Task: estimate the PBE0@PBE result for In2GaN3(100) (#36) (5.2 Å thick layer).
Answer: calculated direct band gap 1.800 eV

Q: What does PBE+D3(BJ) give for an ultrathin sheet of alpha-silver(II) fluoride (#61) (2L)?
A: The mean density of states in a window of roughly ±0.2 eV centred on EF is 0.634 states/eV per atom.

Task: estimate the HSEsol result for Ga substituting for Bi (site 2 of 2) in a sheet of ScBi2SbTe6 (1 in 4) (remark: doubtful).
Answer: conduction band minimum below the vacuum level 4.26 eV

Q: What does DFT (LDA) give for δ′-niobium nitride(10-10) (7.6 Å thick layer)?
A: The mean density of states in a window of roughly ±0.2 eV centred on EF is 0.471 states/eV per atom.